Simulation summary

We ran r²SCAN+rVV10 on Y6CTe5 (C2/m) and found that its occupied Te 5p band center relative to the Fermi level is -4.14 eV. We ran r²SCAN+rVV10 on Ag₂HgSnSe₃S (Cm, no. 8) and found that its Bader volume averaged over Ag sites is 23.1 Å³, its Bader volume averaged over Hg sites is 26.5 Å³, its Bader volume averaged over Sn sites is 21.1 Å³, its Bader volume averaged over Se sites is 30.8 Å³ and its Bader volume averaged over S sites is 26.8 Å³. We ran r2SCAN meta-GGA on Ce₃Pb₄Sn₃ (Cmmm, no. 65) and found that its Ce 5d PDOS per atom integrated over occupied states is 2.2, its occupied Ce 5d band center relative to the Fermi level is -2.26 eV, its Ce 4f PDOS per atom integrated over occupied states is 1.2, its occupied Ce 4f band center relative to the Fermi level is -0.40 eV, its Pb 6s PDOS per atom integrated over occupied states is 1.6 and its occupied Pb 6s band center relative to the Fermi level is -8.47 eV. When CaBr₂·2H₂O (C2/m, no. 12) is calculated with r²SCAN+rVV10, the heat of formation is -1.5 eV per atom.